{"formula": "Rb5Li3O4", "sg": "P-43m", "xc": "GGA-PBEsol", "remark": "doubtful: the cell and its end members may not have kept one structure", "formation energy referenced to the Fm-3m phases of Li2O and Rb2O [meV per atom]": 396.1}